DFT results

Calculations on O5Se2Ti2Y2 (space group I4/mmm) with r2SCAN yield a largest phonon frequency in the Brillouin zone of 1015 cm^-1 and a maximum longitudinal phonon frequency at the Gamma point of 1015 cm^-1.